Computed values

Crystal, Symmetry, Case, Functional, Remark, Result, experimental value
bare Mo(110), -, "tricarbonyl(2,3-dimethylbutadiene)ruthenium adsorbed, 1.12 nm² cell", transition-state theory on r2SCAN+rVV10, -, Arrhenius activation energy of molecular desorption (250 °C) 5.62 eV; log10 of the prefactor of molecular desorption in s⁻¹ (250 °C) 21.5; log10 of the rate constant of molecular desorption in s⁻¹ (150 °C) -45.5; log10 of the rate constant of molecular desorption in s⁻¹ (250 °C) -32.7; log10 of the rate constant of molecular desorption in s⁻¹ (350 °C) -24.0; log10 of the rate constant of molecular desorption in s⁻¹ (450 °C) -17.8, -
gas-phase reaction Ga(NEtMe)3 + HF → GaF(NEtMe)2 + HNEtMe, -, -, transition-state theory on CCSD(T)//PBE0-D3(BJ), not checked against measurements; the reactants first form a complex; the barrier from the reactants' complex may be much higher, log10 of the rate per molecule in s⁻¹ under 100 Pa of the co-reactant (200 °C) 6.7; log10 of the rate per molecule in s⁻¹ under 100 Pa of the co-reactant (300 °C) 5.9; log10 of the rate per molecule in s⁻¹ under 100 Pa of the co-reactant (400 °C) 5.3, -
YF3 (010), -, "reaction Y* + 3 F* + CH3OH(g) → Y vacancy + YF2(OCH3)(g) + HF(g) at a top Y atom (originally bonded to 8 F), 1.66 nm² cell", rev-vdW-DF2//r2SCAN+rVV10, r2SCAN+rVV10 missed its lab check on which materials etch, overall reaction energy per atom removed 6.14 eV, -
a-Al2O3 on a-InGaZn4O7, -, Al atom (bonded to 4 O at 1.76 to 1.77 Å; 5.2 Å into the amorphous Al2O3 from the interface) in a stack, PBEsol ΔSCF on HSE06 geometries, atoms' shifts narrowly missed their lab check; one small model of the interface; the frozen core made Al's shifts 12% off in test molecules, core-level Al 2p binding-energy shift (relative to the mean line inside the amorphous Al2O3) 0.23 eV; initial-state part of the Al 2p shift (relative to the mean line inside the amorphous Al2O3) 0.19 eV; final-state (screening) part of the Al 2p shift (relative to the mean line inside the amorphous Al2O3) 0.04 eV, -
SiBrI2* → SiI2* + Br* on the Si-terminated tetragonal MoSi2(112) surface, -, -, harmonic transition-state theory on RPBE//rev-vdW-DF2, a pose with a barely broken bond is lower; the surface itself rearranges, "log10 of the backward rate constant in s⁻¹ (300 °C, per site at unit coverages) 5.4", -
gas-phase reaction Si(CH3)3(NHSi(CH3)3) + Si(NH2)4 → Si(CH3)3(NHSi(NH2)3) + Si(CH3)3(NH2), -, second reactant: a molecular model of an amino group; surface modeled: silicon nitride, transition-state theory with Eckart tunneling on PW6B95-D3(BJ)//ωB97X-D3(BJ), not checked against measurements, "log10 of the rate constant in cm³ molecule⁻¹ s⁻¹ (100 °C, high-pressure limit) -38.9; log10 of the rate constant in cm³ molecule⁻¹ s⁻¹ (200 °C, high-pressure limit) -34.2; log10 of the rate constant in cm³ molecule⁻¹ s⁻¹ (300 °C, high-pressure limit) -31.1; log10 of the rate constant in cm³ molecule⁻¹ s⁻¹ (400 °C, high-pressure limit) -28.9", -
clean NiSi(010) slab (Miller indices referred to the Pnma cell with b shortest), -, "Br atom (bonded to H, and to Ni of the surface) of intact adsorbed HBr, coverage 0.89 per nm²", PBEsol ΔSCF on r2SCAN+rVV10 geometries, "its lab check passed, but had no case like this; the thin slab distorts; the surface is metastable, as it has a lower form; at best metastable, as a reacted form is lower", "core-level Br 3d5/2 binding energy (from the Fermi level, calibrated to one measured line) 70.66 eV", -
gas-phase reaction Rh(acnac)3 + NH3 → Rh(NH2)(acnac)2 + Hacnac, -, acnac: 4-methylamino-3-penten-2-onato, PBE0-D3(BJ), not checked against measurements; the saddle lies below the separated products; the barrier from the reactants' complex may be much higher, "activation enthalpy at 298 K (one step, from separated reactants) 46.4 kJ/mol; activation entropy at 298 K and 1 bar (one step, from separated reactants) -146 J/(mol K)", -
gas-phase fragmentation of the SnCl(OH)⁻ anion to Cl⁻ and neutral Sn(OH), -, -, ωB97M-V//ωB97X-D3(BJ), not checked against measurements, dissociation energy at 0 K 1.62 eV, -
4H-SiC (P63mc) at a substitutional As doping level of 7.6×10²⁰/cm³ (1.56% of C lattice sites), -, "periodic array of neutral dopants, site beside 4 Si (hexagonal), at the undoped r2SCAN lattice, site symmetry 3m, no spin-orbit coupling", LAK on r2SCAN geometries, "not checked against measurements; another form is close in energy, and other methods may prefer it", "band velocity relative to the undoped band's (corrected for the array's band folding, at the Fermi surface) 1; spectral weight kept by the unfolded band (at the Fermi surface) 97 %; share of the band on As (at the Fermi surface) 1.9 %; share of the band on the replaced atom before doping (at the Fermi surface) 0.3 %", -
Ru, "P63/mmc, no. 194", "under a constant hydrostatic pressure of 8 GPa, in tension along [0001], other stresses relaxed, stress and strain counted from the hydrostatic state", DFT (r2SCAN), not checked against measurements; approximate; only a few wavevectors were tested, true stress at the first instability (by a soft phonon) 40.9 GPa; engineering tensile strain at the first instability 7.9 %, -
HfF4 (100), -, "reaction HfBr4* → Hf vacancy + HfBr4(g) at a top Hf atom (originally bonded to 6 F), 1.52 nm² cell", RPBE//r2SCAN+rVV10, not checked against measurements; a state may be metastable, desorption energy of the etch product -0.35 eV, -
"HfO2 (polar orthorhombic, No. 29) doped with Y and Ta on 12.5% and 12.5% of the cation sites respectively", -, "stress-free, one quasi-random Hf24Y4Ta4O64 cell, uniform polarization reversal with oxygen crossing the cation planes, through Pbcm", DFT-PBEsol, not checked against measurements, "switching barrier 151.0 meV per formula unit; energy of the reversed state relative to the start, with the dopants left in place 0.3 meV per formula unit; spontaneous polarization (half the charge switched along c) 67.8 μC/cm²", -
methyl-functionalized amorphous SiO2 (model of SiOCH) with 2.8 Si-CH3/nm² and 1.4 OH/nm², -, "reaction Ru(chd)(CO)3 → Ru(chd)(CO)2* + CO (Ru(chd)(CO)3 = tricarbonyl(1,3-cyclohexadiene)ruthenium) at a full inhibitor layer of (dimethylamino)trimethylsilane (bound by SiMe3(NMe2) + H* → SiC3H9* + C2H7N; 0.7 per nm²), 1.45 nm² cell, gas at 10 Pa", transition-state theory on optB88-vdW//r2SCAN+rVV10, "not checked against measurements; a product has no bond to the surface, and might desorb; one patch of a glass that a learned potential made; the slab may have a lower form; with estimated vibrations", log10 of the reverse rate constant in s⁻¹ (250 °C) 12.5; Arrhenius activation energy of desorption of the gaseous product (250 °C) 0.26 eV; log10 of the rate constant of desorption of the gaseous product in s⁻¹ (250 °C) 12.2, -
an extra In atom in silicon-rich hydrogenated amorphous silicon nitride (SiN:H) with 13% H, -, "charge +3, mean over cells' lowest sites", DFT (r2SCAN), the glass is a bond-switching model, net spin moment 0 μB, -
NZr, "Fm-3m, no. 225", "isolated 1.37 nm thick (100) slab, 6 atomic layers", DFT (r2SCAN), this method missed its lab check on elements' work functions, work function 2.10 eV, -
CoSi, "P213, no. 198", "(301) surface plane, outer planes as cut: Co/Co/Co/Co at depths of 0.0/0.2/0.3/0.5 Å", rev-vdW-DF2, not checked against measurements, work function 4.65 eV, CoSi (P213): work function 4.87 eV (polycrystal)
3C-CSi, -, "interstitial N, 3C polytype, charge +2, spin 1/2, about C2v symmetry, nucleus: Si with 4 C at 1.86 to 1.89 Å, 4.38 Å from the atom with the most spin, mean of 4 alike", hybrid DFT (HSE06), the isotropic part lacks core polarization, isotropic ²⁹Si hyperfine coupling a -4.98 MHz; axial ²⁹Si hyperfine coupling b (A∥ = a + 2b) -1.05 MHz, -
polar orthorhombic (Pca21) HfO2 with Bi on 12.5% of the cation sites and compensating vacancies on 3.12% of the O sites, -, "stress-free, one quasi-random Hf28Bi4O62 cell, uniform polarization reversal with the polar and spacer layers swapping roles", HSE06 on r2SCAN+rVV10 geometries, -, calculated band gap (at the transition state) 3.96 eV, -
surface reaction AlH2Br_ads → AlHBr_ads + H_ads on single-crystal W(110), -, -, r2SCAN+rVV10//rev-vdW-DF2, this method puts whole depositions too far uphill, reaction energy (each species adsorbed separately) -0.24 eV, -
B1 SY, -, -, PBEsol + Boltzmann transport, the same calculation in r2SCAN missed its lab check; the mean free path is too short for Boltzmann transport to be reliable, "electron mean free path at 295 K, as ρλ over the phonon-limited resistivity 5.28 nm; current-weighted electron mean free path at 295 K 5.40 nm", -
the gas-phase dissociative ionization e⁻ + FeF2(CO) → FeF(CO) + F⁺ + 2 e⁻, -, -, ωB97M-V//ωB97X-D3(BJ), not checked against measurements, thermochemical threshold energy at 0 K 22.44 eV, -
non-crystalline HfO2 with 6.7 surface OH groups per square nanometer, -, "methoxo(methyl)bis(methylcyclopentadienyl)hafnium adsorbed on a full inhibitor layer of acetic acid (bound by AcOH + OH* → C2H3O2* + H2O; 6.7 per nm²), 1.19 nm² cell, gas at 10 Pa", transition-state theory on r2SCAN+rVV10, not checked against measurements; one patch of a glass that a learned potential made; with estimated vibrations, "log10 of the equilibrium fractional coverage by the intact molecule, ignoring reactions (250 °C) -7.3", -
a-InGaZnO (In:Ga:Zn = 2:1:2), -, "O atom (bonded to 3 Zn; 2.78 Å from the defect) at interstitial H (charge -1; as a hydroxyl; nearest metals In at 2.6 Å, In at 2.6 Å, Zn at 2.7 Å, Zn at 2.8 Å and Zn at 3.0 Å)", DFT (r2SCAN), "not checked against measurements; a learned potential made the glass; it may ionize in a larger cell; metals trap two of the electrons, and in HSE06 such forms are almost never as stable as charge +1; includes a lasting rearrangement of the glass; without the cell's charged background, about 0.2 eV higher per unit of positive charge; with the core hole its sign may differ", initial-state O 1s binding-energy shift (relative to its element's mean in the defect-free film) -0.34 eV; initial-state O 1s binding-energy shift (relative to the same atom without the defect) 0.04 eV, -